Calculated properties

## Sr3In4Ga2 (#12)
optB88-vdW results
electronic density of states near the Fermi level (within about 0.2 eV): 0.401 states/eV per atom